Computed values

According to rev-vdW-DF2, ZrSn2S6 (zirconium tin sulfide) (C2/m, no. 12) ((001) in-plane biaxial strain of -2.25%, no out-of-plane cell relaxation) has a hole effective mass mh* harmonically averaged over directions of 0.919 m_0, a strain energy Es of 11.94 meV per atom and a half-trace of the in-plane stress tensor (compression negative) of -3.679 GPa.
At the DFT (LDA) level, MnVAs2 (P-3m1) shows a magnetization M of 0.63 μ_B/atom.
At the optB88-vdW level, PbZnSTe (P4/mmm, no. 123) (under an applied pressure of 0.5 GPa) shows a density of electronic states g(E) within roughly 0.2 eV on either side of the Fermi level of 0.366 states/eV per atom and a mean Fermi speed of 5.242 10⁵ m/s.
According to B3PW91, AlB3Sb4 (P-43m, no. 215) ([001]–[110] shear strain: +6.75%) (remark: doubtful: it includes the strain energy of another functional's geometry) has a strain energy Es of 22.39 meV per atom.
According to GFN1-xTB (tight binding), GeSi2N4 (Pm, no. 6) (+1.5% axial strain in the [100] direction) has a calculated min. direct gap of 4.056 eV.
According to rigid-ion Morse (force field), MgCo3O4 (magnesium cobalt oxide) (P3m1, no. 156) has a mean atomic volume of 12.0 A^3/atom.
According to PBE+D3(BJ), WTaS2Se2 (P-6m2, no. 187) has a density of electronic states g(E) within roughly 0.2 eV on either side of the Fermi level of 0.444 states/eV per atom.
According to DFT-PBE, PbFe2HfO6 (lead iron hafnium oxide) (R32, no. 155) (remark: not the ground state) has a density of electronic states g(E) within roughly 0.2 eV on either side of the Fermi level of 0.590 states/eV per atom, a DOS spin polarization near EF of -42.08 % and a max. atomic spin moment ms of 2.953 μ_B.
At the DFT-PBEsol level, NaInB2C2 (P-3m1, no. 164) (under an applied pressure of 1.5 GPa) shows an a-axis length of 2.814 Å, a unit cell dimension c of 9.351 Å, a density of 4.750 g cm⁻³, a mean distance to the closest neighbouring atom of 1.990 Å, a distance from carbon to the closest atom in its first coordination shell of 1.625 Å and a longest center-to-vertex distance in the C coordination polyhedron of 1.625 Å.
At the PET-OMat-S (machine-learned potential) level, InAl2NAs2 (Imm2, no. 44) shows a Hill-averaged shear modulus GH of 37.87 GPa, an E_VRH of 98.23 GPa, a ν (Hill average) of 0.297, an empirical-model Hv of 5.718 GPa, a longitudinal wave velocity of the polycrystalline aggregate of 5.370 km/s and a polycrystalline transverse sound velocity of 2.886 km/s.
According to r2SCAN+rVV10, h-boron nitride (remark: doubtful: it includes the strain energy of another functional's geometry) has an E_f of -1.45 eV/atom. Measurements on it find a formation enthalpy of -60.2 kcal/mol (hexagonal, 298 K, fluorine combustion calorimetry).
According to PBEsol+D3(BJ), InAlAsSb (P-4m2, no. 115) has an E_f of -0.11 eV/atom.
At the DFT-PBEsol level, Hg2PF (R3m, no. 160) shows a calculated bandgap of 0.00 eV.
According to SevenNet-0 (machine-learned potential), Pb2HfZrO6 (lead hafnium zirconium oxide) (P4/mmm, no. 123) has a mean atomic volume of 14.6 A^3/atom.
According to PET-OMat-S (machine-learned potential), L10 AuCu (P4/mmm) (+2% biaxial strain in the (001) plane) has a lowest ω_opt(Γ) (< 0 if imaginary) of 155.7 1/cm.
At the HSEsol level, La2FeGaO6 (lanthanum iron gallium oxide) (P4/mmm, no. 123) (remark: doubtful) shows a magnetization M of 0.19 μ_B/atom.